First-principles data

| formula | case | theory | remark | mean interatomic distance of the O-Al bonds to the surface [Å] | Bader charge of the largest adsorbed moiety of a molecule, averaged over the molecules [e] | change in the cell's dipole moment from the uninhibited surface (positive if its positive end points outward) [e Å] |
|---|---|---|---|---|---|---|
| amorphous Al₂O₃ with 7.2×10¹⁴ OH/cm² | full inhibitor layer of isopropanol (bound by iPrOH + OH* → C3H7O* + H2O), grafting density 3.6 molecules/nm², 1.11 nm² simulation cell | r²SCAN+rVV10 | one patch of a glass that a learned potential made; the slab has a lower form | 1.80 | -0.85 | 0.07 |